First-principles data

r2SCAN predicts that Na4Br2IClF4 (space group Amm2) has a static dielectric constant of 5.0.
r2SCAN gives ordered CdBeS1.5Se0.5 (space group Amm2) (at 7.5 GPa) a static dielectric constant of 8.5.
PBEsol gives InGa3Al2N6 (space group Pmm2) a static dielectric constant of 10.4.
PBEsol predicts that RbPbIrH6 (space group P3m1) has a static dielectric constant of 20.0.
r2SCAN+D3(BJ) gives ordered KMg0.5Zn0.5AuSe2 (space group C222) a static dielectric constant of 11.4.
PBEsol predicts that FrHO (space group Cmc21) has a static dielectric constant of 13.6.
PBEsol gives calcium fluorotitanate (CaTiF6) (space group Fm-3m) a static dielectric constant of 6.3.
PBEsol gives Mg2CdHgSe4 (space group I-4) (remark: doubtful) a static dielectric constant of 10.8.
r2SCAN predicts that ordered Cd0.25Zn0.75S0.25Te0.75 (space group R3m) has a static dielectric constant of 10.6.
r2SCAN gives AgHgPS4 (space group Pc) a static dielectric constant of 13.2.
PBEsol predicts that ZnTiIrGa (space group F-43m) (remark: doubtful) has a static dielectric constant of 53.3.
PBEsol predicts that ZnC4H4S4 (space group C2) has a static dielectric constant of 4.9.